Calculated properties

Calculations on missing O atom near the interface of amorphous HfO₂ with amorphous InGaZn₄O₇ (a-HfO₂ side, 3.1 Å from interface 2, local coordination 3 Hf + 1 Zn) with HSE06 hybrid DFT (remark: one site in one model; one charge is only metastable; this method missed its lab check; includes rebonding) yield a vertical level above valence band of amorphous InGaZn4O7 (charge 0 to +1) of 2.06 eV, a relaxation energy after the vertical transition (charge 0 to +1) of 1.55 eV and a mass-weighted displacement ΔQ between the charge states (+1/0) of 6.7 amu^½ Å. With B2GP-PLYP-D3(BJ)//ωB97X-D3(BJ), we obtain for the gas-phase dissociative ionization e⁻ + LaCl2(OMe) → LaCl2 + OCH3⁺ (rearranged) + 2 e⁻ (remark: not checked against measurements) a thermochemical threshold energy at 0 K of 12.13 eV. With PBEsol on r²SCAN+rVV10 geometries, we obtain for a T-phase (P4mm) BaTiO₃ (001) layer between two grounded Ir (001) contacts (16 cation planes thick, ending in TiO2 below and BaO above, fcc Ir strained to fit the film, abrupt single-domain model, at the bottom electrode) (remark: the same calculation in r2SCAN+rVV10 missed its lab check; carriers spilled into the film in r2SCAN+rVV10, so barriers and fields reflect a pinned band edge, not the interface; includes any change in the interface's bonding) a change in the electron barrier on polarization switching (pointing away from the electrode minus toward it) of 0.55 eV. With PBE0-D3(BJ)//ωB97X-D3(BJ), we obtain for the gas-phase dissociative ionization e⁻ + Si2Me6 → SiMe2(SiMe3)⁺ + CH3 + 2 e⁻ (remark: not checked against measurements) a thermochemical threshold energy at 0 K of 9.70 eV.